{"formula": "Al6P2As3Sb", "sg": "P3m1", "case": "S substituting for As (site 3 of 3), 1 in 9", "xc": "MACE-MPA-0 (machine-learned potential)", "substitutional energy [eV]": -0.68}
{"formula": "rhombohedral Bi2 Ge1 Te4", "sg": "R-3m", "case": "Re dopant on a Bi site, substitution level 1/8", "xc": "PBEsol", "remark": "doubtful: it includes the strain energy of another functional's geometry", "substitutional energy [eV]": 3.05}
{"formula": "tetragonal Cd1 S4 Yb2", "sg": "I41/amd", "case": "Ag dopant on a Cd site, substitution level 1/4", "xc": "r2SCAN", "substitutional energy [eV]": 2.04}
{"formula": "tetragonal F5 Pd1 Rb3", "sg": "P4/mbm", "case": "O dopant on a F site (next to 4 Rb), substitution level 1/20", "xc": "SevenNet-0+D3(BJ) (machine-learned potential)", "substitutional energy [eV]": 4.05}
{"formula": "titanium(IV) oxide-II", "sg": "Pbcn", "case": "Ge dopant on a Ti site, substitution level 1/8", "xc": "HSE06", "remark": "doubtful: it includes the strain energy of another functional's geometry", "substitutional energy [eV]": 4.79}
{"formula": "monoclinic ordered HfSn0.5Ge0.5O4", "sg": "Pm", "case": "Cl dopant on an O site (site 5 of 8), substitution level 1/16", "xc": "PBEsol", "substitutional energy [eV]": 3.96}
{"formula": "rhombohedral Au2 Ga1 Pd1 Sc4", "sg": "R-3m", "case": "In dopant on a Ga site, substitution level 1/4", "xc": "PET-OMAD-S (machine-learned potential)", "substitutional energy [eV]": 0.36}
{"formula": "hexagonal ordered ScAs0.5Sb0.5", "sg": "P63/mmc", "case": "Te dopant on a Sb site, substitution level 1/8", "xc": "LDA", "remark": "doubtful: it includes the strain energy of another functional's geometry", "substitutional energy [eV]": -1.02}
{"formula": "SrAuAs", "sg": "P-6m2", "case": "Zn substituting for Au (site 2 of 2), 1 in 12", "xc": "r2SCAN+SOC", "remark": "doubtful: it includes the strain energy of another functional's geometry", "substitutional energy [eV]": 0.81}
{"formula": "tetragonal Cu1 Ga1 Hg2 Se4", "sg": "I-42m", "case": "Sb dopant on a Hg site, substitution level 1/8", "xc": "PBEsol", "substitutional energy [eV]": 1.51}
{"formula": "hexagonal C4 Hf1 Si1 Ti6", "sg": "P-6m2", "case": "Zr dopant on a Ti site (site 2 of 3), substitution level 1/24", "xc": "r2SCAN", "substitutional energy [eV]": 0.25}
{"formula": "chalcopyrite ZnGeAs2", "sg": "I-42d", "case": "Si substituting for Zn, 1 in 16", "xc": "PET-OMat-S (machine-learned potential)", "substitutional energy [eV]": 1.14}
{"formula": "hexagonal Al5 Ba4 Ca1 In1", "sg": "P-6m2", "case": "Hg dopant on an Al site (4-fold site), substitution level 1/20", "xc": "PBEsol", "substitutional energy [eV]": -0.18}
{"formula": "rhombohedral Bi", "sg": "R-3m", "case": "Sb substituting for Bi, 1 in 32", "xc": "TM", "remark": "doubtful: it includes the strain energy of another functional's geometry", "substitutional energy [eV]": 0.04}
{"formula": "NbVMo3", "sg": "C2/c", "case": "Ti substituting for Mo (next to 7 Mo, 6 Nb and 1 V), 1 in 18", "xc": "SOGGA", "remark": "doubtful: it includes the strain energy of another functional's geometry", "substitutional energy [eV]": 0.04}
{"formula": "RaBiO2I", "sg": "Cmcm", "case": "Se substituting for I, 1 in 8", "xc": "SOGGA", "remark": "doubtful: it includes the strain energy of another functional's geometry", "substitutional energy [eV]": 2.49}